formula & space group & method & remark & result \\
\hline
Ti2InN(0001) slab & P6_3/mmc, hexagonal & DFT-r2SCAN & - & γ_surf 1.9 J m⁻² \\
BiAlTeO6 & P312 & Boltzmann equation in r2SCAN & - & wave-like tunneling fraction of the lattice thermal conductivity at room temperature from the Boltzmann transport equation with r2SCAN 2.94 %; max-to-min anisotropy ratio of the phonon thermal conductivity at room temperature from r²SCAN BTE calculations 1.37; minimum principal component of κph(300 K) from the BTE at the r²SCAN level 5.34 W m⁻¹ K⁻¹; average frequency-normalised phonon linewidth at room temperature (Boltzmann transport, r2SCAN) 1.20 %; Tr(κL)/3 at room temperature from DFT (r2SCAN) and the Boltzmann transport equation 6.67 W m⁻¹ K⁻¹ \\
R-phase bismuth ferrite & - & r2SCAN+U & - & calculated lowest direct bandgap 2.70 eV; calculated band gap with SOC 2.50 eV \\
1T-iridium ditelluride & - & DFT-r2SCAN & - & degree of current spin polarization (negative when minority-spin dominated) 0.00 %; minimum plasma frequency over all directions 4.04 eV; highest Drude plasma frequency along any direction 5.49 eV; ρλ 13.2 10⁻¹⁶ Ω m²; ρλ along the best axis 11.3 10⁻¹⁶ Ω m²; resistivity–mean free path product along the least favorable axis 20.1 10⁻¹⁶ Ω m² \\
Nb2O2(Se2O5)(SeO3)2(100) slab & Pc, monoclinic & r2SCAN+rVV10 & may be polar & γ_surf 1.1 J m⁻² \\
Cu3NbTe2Se2 & Cmm2, orthorhombic & DFT-HSE06 & - & calculated VBM–CBM gap 1.6 eV \\
AgCdInPo3 & Cm, monoclinic & Boltzmann equation in r2SCAN & - & wave-like tunneling fraction of the lattice thermal conductivity at room temperature from the Boltzmann transport equation with r2SCAN 8.00 %; average frequency-normalised phonon linewidth at room temperature (Boltzmann transport, r2SCAN) 6.60 % \\
Ag2Ga2TeS3 & C2, monoclinic & DFT-r2SCAN & - & modulus of elasticity in shear 18 GPa; Young's modulus 50 GPa \\